First-principles data

TaNbCu3Ag3 (space group P4mm) / DFT (PBEsol) / min. optical phonon freq. at Γ (imag. as negative) 33.35 cm-1
ReAgF6 (space group R-3) / r2SCAN meta-GGA / min. optical phonon freq. at Γ (imag. as negative) -140.8 cm-1